Simulation summary

[r2SCAN meta-GGA] amorphous In-Ga-Zn oxide (In:Ga:Zn = 3:1:1), In atom (bonded to 5 O; 3.17 Å from the defect) at interstitial H (charge -1; as a hydroxyl; nearest metals Zn at 2.6 Å, In at 2.9 Å, In at 2.9 Å, Ga at 3.0 Å and In at 3.1 Å) (remark: not checked against measurements; a learned potential made the glass; it may ionize in a larger cell; metals trap two of the electrons, and in HSE06 such forms are almost never as stable as charge +1; without the cell's charged background, about 0.2 eV higher per unit of positive charge; with the core hole its sign may differ): initial-state In 1s core-level binding energy shift relative to the In average in the defect-free film = -0.12 eV, change in the atom's initial-state In 1s binding energy on introducing the defect = -0.01 eV
[r2SCAN meta-GGA] amorphous ternary oxide containing indium and zinc in a mole ratio of 1 to 1, In atom (bonded to 5 O; 2.90 Å from the defect) at interstitial H (charge -1; as a hydroxyl; nearest metals In at 2.6 Å, Zn at 2.6 Å, In at 2.6 Å, In at 2.9 Å and Zn at 2.9 Å) (remark: not checked against measurements; a learned potential made the glass; metals trap two of the electrons, and in HSE06 such forms are almost never as stable as charge +1; includes a lasting rearrangement of the glass; without the cell's charged background, about 0.2 eV higher per unit of positive charge; with the core hole its sign may differ): initial-state In 1s core-level binding energy shift relative to the In average in the defect-free film = 0.03 eV, change in the atom's initial-state In 1s binding energy on introducing the defect = 0.17 eV
[r2SCAN meta-GGA] amorphous In-Ga oxide (In:Ga = 3:1), In atom (with a share of the trapped electrons; neighbours O at 2.04, 2.10, 2.12, 2.24 and 2.37 Å; nearest metal Ga at 3.12 Å; 2.25 Å from the defect) at an O vacancy (charge 0; the missing O was bonded to 2 In and 2 Ga; nearest metals Ga at 1.7 Å, In at 2.3 Å, Ga at 2.4 Å, In at 2.5 Å and Ga at 3.5 Å) (remark: not checked against measurements; a learned potential made the glass; the structure isn't a minimum in HSE06; it may ionize in a larger cell; with the core hole its sign may differ): initial-state In 1s core-level binding energy shift relative to the In average in the defect-free film = 0.31 eV, change in the atom's initial-state In 1s binding energy on introducing the defect = 0.54 eV
[r2SCAN meta-GGA] a-In₂O₃, In atom (bonded to 5 O; 3.28 Å from the defect) at two interstitial H from a split H2 (charge 0; as one H on metal and a hydroxyl; the metals nearest to either H are In at 1.7 Å, In at 2.7 Å, In at 2.8 Å, In at 2.9 Å and In at 3.2 Å) (remark: not checked against measurements; a learned potential made the glass; includes a lasting rearrangement of the glass; with the core hole its sign may differ): initial-state In 1s core-level binding energy shift relative to the In average in the defect-free film = -0.05 eV, change in the atom's initial-state In 1s binding energy on introducing the defect = -0.17 eV